First-principles data

| formula | space group | method | remark | electron effective mass [m_e] |
|---|---|---|---|---|
| InGaSSe | Cm | r2SCAN-L | - | 0.29 |
| ordered Mg0.5Hg0.5PbP2 | I-4 | HSE06 | - | 0.03 |
| Ca4Mg2Sb3As | Cm | PBEsol | - | 0.29 |
| CaAgSbO4 | I-4 | AM05 | - | 0.50 |
| CsNaS | P-6m2 | PBEsol | - | 0.29 |
| InGaS2Te | Cc | optPBE-vdW | - | 0.23 |
| CdInGaSe2Te2 | C2 | r2SCAN+SOC | - | 0.15 |
| SrCu2SiS4 | I-42m | PBEsol+D3(BJ)+U | doubtful | 0.48 |
| HgAl2SeTe3 | P1 | PBEsol | doubtful | 0.19 |
| LiZn2InSe4 | I-42m | PBEsol | - | 0.14 |
| RbB3S5 | P1 | r2SCAN | - | 1.09 |
| Ba3Be3AsP2H3 | R3 | r2SCAN | - | 0.85 |
| Ag2CaSnS4 | I-42m | r2SCAN | - | 0.26 |
| ordered Sc0.5Ga0.25Al0.25N | C2/m | MS0 | doubtful | 0.47 |
| BiAlPAs | Cc | TASK | - | 0.23 |
| ordered In0.75Ga0.25BiS | P1 | r2SCAN+D3(BJ) | - | 0.16 |
| CaZnGeSe4 | I-4 | LDA | - | 0.28 |
| Ga4InAl2N7 | R3m | r2SCAN | - | 0.32 |
| BeHgZn2Te4 | I-4 | r2SCAN | doubtful | 0.12 |
| LiYTe2 | P3m1 | r2SCAN | - | 0.65 |
| CuAuS4Cl2 | C2 | LDA | doubtful | 0.69 |
| Cd6HgTe7 | R3m | vdW-DF-cx | - | 0.04 |
| Au2ZnSiS4 | I-42m | PBEsol | doubtful: the gap is so narrow that the bands may be inverted | 0.08 |
| Rb2BaThS4 | P2/m | TASK | - | 1.19 |
| SrCa2O3 | P-3m1 | AM05 | - | 0.55 |
| YLuV2Se8 | I-4 | rSCAN | - | 1.22 |
| ordered AlTe0.25Se0.5S0.25 | Pm | HSE06+D3(BJ) | - | 0.41 |
| Ca3Ta2O8 | R-3m | r2SCAN | - | 0.46 |
| InGaSTe2 | Cc | r2SCAN+D4 | - | 0.26 |
| FrLaO2 | P6_3/mmc | r2SCAN | - | 0.49 |
| Be2Si2N3Sb | C2 | HSE06 | - | 0.67 |
| Ag2SiTeO6 | R3 | HSE06 | - | 0.33 |